r2SCAN run on amorphous indium gallium zinc oxide with an atomic ratio of In:Ga:Zn = 2:1:3, O atom (bonded to 4 Zn; 3.52 Å from the defect) at an O vacancy holding one H (charge +1; as H on metal; the missing O was bonded to 1 In and 2 Zn; nearest metals Zn at 1.8 Å, In at 2.0 Å, Zn at 2.6 Å, Zn at 3.4 Å and Zn at 3.4 Å) (remark: not checked against measurements; a learned potential made the glass; without the cell's charged background, about 0.2 eV higher per unit of positive charge; with the core hole its sign may differ) finished: initial-state O 1s binding-energy shift (relative to its element's mean in the defect-free film) = -0.22 eV, initial-state O 1s binding-energy shift (relative to the same atom without the defect) = 0.09 eV
TASK run on N_O near the a-HfO2/a-InGa3Zn2O8 interface, at a depth of 0.6 Å in amorphous InGa3Zn2O8 from interface 1 (remark: one site in one model; a metastable level in HSE06; the same calculation in HSE06 missed its lab check) finished: transition level above valence band of amorphous InGa3Zn2O8 (0/-1) = 1.60 eV
HSE06 ΔSCF on r²SCAN+rVV10 geometries run on α-cristobalite SiO2(101) with 4.9 Q³ silanols/nm², C atom (in C8H23N4Ta; bonded to 2 H and N) of the adsorbed product of the step O-Ta(NMe2)4* + H → O-Ta(NMe2)3(NMeCH2)* + H2 (earlier: Ta(NMe2)5 binds at O-H and loses NMe2 as HNMe2), adsorption density 0.61 nm⁻² (remark: its lab check passed, but had no case like this; the product may have lower forms) finished: core-level C 1s binding energy (from the vacuum level of the adsorbate-free surface, calibrated to one measured line) = 289.89 eV
HSE06 on r²SCAN geometries run on amorphous-phase In2O3, O atom (bonded to 4 In; 3.28 Å from the defect) at an O vacancy with one H 3.3 Å away (charge -1; as H on metal; the missing O was bonded to 3 In; the metals nearest to the vacant site are In at 1.4 Å, In at 1.9 Å, In at 2.3 Å, In at 3.1 Å and In at 3.8 Å) (remark: such values missed their lab check; a learned potential made the glass; metals trap two of the electrons, and in HSE06 such forms are almost never as stable as charge +1) finished: quadrupole coupling C_Q of ¹⁷O = 4.12 MHz
r²SCAN+rVV10//rev-vdW-DF2 run on the reaction SiH3Cl* → SiH2Cl* + H* on Ni/Si-terminated NiSi(111) precovered with 1.7 CH2CHCH2 per nm², 1.16 nm² cell (remark: the same calculation in rev-vdW-DF2 missed its lab check on clean surfaces' barriers; the barrier may be too low, as DFT didn't follow the whole path; it binds differently on the clean surface; the clean surface's value is doubtful) finished: energy of the transition state less that on the clean surface, both relative to the gas = -0.39 eV
harmonic transition-state theory on r²SCAN+rVV10//rev-vdW-DF2 run on the reaction cyclo[CH2CH2CHCHCH]* → CpH* + H* on Rh(100) (remark: the same calculation in rev-vdW-DF2 missed its lab check on barriers) finished: log10 of the forward rate constant in s⁻¹ (200 °C) = 12.0, log10 of the forward rate constant in s⁻¹ (300 °C) = 12.1, log10 of the forward rate constant in s⁻¹ (400 °C) = 12.2, log10 of the backward rate constant in s⁻¹ (300 °C, per site at unit coverages) = 5.7
r2SCAN run on ZrSiO4 (I41/amd), vacancy of O next to interstitial H, charge +1, atom: Si with 1 H at 1.52 Å and 3 O at 1.61 Å, 1.5 Å from the defect (remark: the H fills the vacancy) finished: Bader charge of Si (ground state) = 3.08 e, change in the Bader charge of Si (from the perfect crystal) = -0.11 e
PBE0-D3(BJ)//ωB97X-D3(BJ) run on gas-phase reaction BHBr2 + H2 → BH2Br + HBr (remark: the same calculation in ωB97M-V missed its lab check on activation energies) finished: activation enthalpy at 298 K (from separated reactants, singlet path) = 99.2 kJ/mol